We ran r2SCAN+rVV10 on a substitutional Sn impurity at the Bi site in BiCrS3 in P-1 (1 in 6) (remark: doubtful: the moment doesn't fit the electron count, so bands are partly filled on this k-mesh) and found that its net spin magnetization integrated over the cell is 17.16 μ_B and its maximum site-projected spin moment is 2.943 μ_B. When a substitutional Pd impurity at the Rh site in Ir2Rh in Immm (1 in 9) is calculated with DFT-PBEsol, the DOS near EF (about ±0.4 eV) is 1.046 states/eV per atom.